Calculated properties

At the PBEsol level, Au2VTi5 (P-4m2) shows an elastic constant C33 of 312.2 GPa, an elastic constant C44 of 77.07 GPa, a Poisson's ratio (Hill average) of 0.273, a longitudinal speed of sound in a polycrystal of 5.527 km/s, a transverse speed of sound in a polycrystal of 3.090 km/s and an elastic Debye temperature of 409.7 K.